DFT results

1. Ag2SnTe3 (space group Cmc21), holes: HSE06 + SOC maximum S²σ/τ at room temperature for abs(S) ≥ 100 μV/K 3.8 ×10¹⁰ W/(m K² s)
2. B2CsO6Ta (space group Pmn21), CB electrons: r²SCAN + SOC largest ratio of power factor to scattering time at room temperature 7.2 ×10¹⁰ W/(m K² s), largest ratio of power factor to scattering time at 600 K 19 ×10¹⁰ W/(m K² s), largest ratio of power factor to scattering time at 900 K 31 ×10¹⁰ W/(m K² s)